Simulation summary

HISS gives V_O + F near the interface of a-Al2O3 on bixbyite In2O3(001) (1.2 Å into the a-Al2O3 from interface 1) (remark: one site in one model; shallow levels aren't counted) a stable charge across the gap of bixbyite In2O3 of 1 e.